Computed values

amorphous Y2Si2O7, reaction Si-O + NH3 → Si-NH2 + H-O of one molecule with one Si-O bond, at one 1.64 Å bond picked as typical, with the attacked Si bonded to 4 O, and the leaving O to 1 Si and 2 Y at angles of 121° and 128° to the bond; transition-state theory on r²SCAN+rVV10 (remark: not checked against measurements; a learned potential made the glass; other bonds change too; the search is unsure in glasses with a metal; the highest of 4 saddles; the H passes by way of another atom; rough, as the saddle's unstable mode wasn't resolved; a higher saddle may lie on the way; no tunnelling or back reaction); common logarithm of the rate per bond in s⁻¹ at sorption equilibrium with 1 bar of gas at 400 °C -14.6; common logarithm of the rate per bond in s⁻¹ at sorption equilibrium with 1 bar of gas at 900 °C -6.5